At the PBE0-D3(BJ) level, the gas-phase reaction TiI(OMe)3 → Ti(OMe)3 + I shows a Ti-I bond length to the leaving ligand in the reactant of 2.623 angstrom, a total Mayer-Wiberg bond order to the leaving ligand of 0.87, a relaxed bond force constant k<sub>relaxed</sub> for the bond that dissociates of 140 N/m, a Bader charge of the leaving ligand in the reactant of -0.59 e and an electronic dissociation energy to unrelaxed fragments of 354 kJ mol⁻¹.
According to PBE0-D3(BJ), the gas-phase reaction TiI(NMe2)3 → Ti(NMe2)3 + I has a Ti-I bond length to the leaving ligand in the reactant of 2.660 angstrom, a total Mayer-Wiberg bond order to the leaving ligand of 0.75, a relaxed bond force constant k<sub>relaxed</sub> for the bond that dissociates of 123 N/m, a Bader charge of the leaving ligand in the reactant of -0.65 e and an electronic dissociation energy to unrelaxed fragments of 403 kJ mol⁻¹.